Calculated properties

Q: What does HSE06 give for a substitutional Mn impurity at the Ga site adjacent to F at an interstitial site (Mn_Ga–Fᵢ) in wurtzite GaN (charge +2, spin 1/2, about Cs symmetry, nucleus: Ga with 4 N at 1.93 to 2.00 Å, 3.21 Å from the atom with the most spin, mean of 2 alike) (remark: may be spin-contaminated)?
A: The quadrupole coupling eQVzz/h of ⁶⁹Ga is 19.6 MHz, the field-gradient asymmetry η is 0.42, the net spin on the atom (in its Voronoi cell) is 0.005 electrons, the net s spin on the atom (in its PAW sphere) is 0.002 electrons and the net p spin on the atom (in its PAW sphere) is 0.003 electrons.

Q: What does r2SCAN on HSE06 geometries give for an oxygen divacancy (V_O–V_O) in β-Ga₂O₃ (C2/m, no. 12) (charge +1, spin 1/2, on the O site with 3 Ga at a mean 1.91 Å and the O site with 3 Ga at a mean 1.87 Å, about C1 symmetry, nucleus: Ga with 3 O at 1.87 to 1.91 Å and 1 Ga at 2.56 Å, 2.56 Å from the atom with the most spin) (remark: this charge is never the stable one)?
A: The quadrupole coupling eQVzz/h of ⁶⁹Ga is 27.6 MHz and the net spin on the atom (in its Voronoi cell) is 0.140 electrons.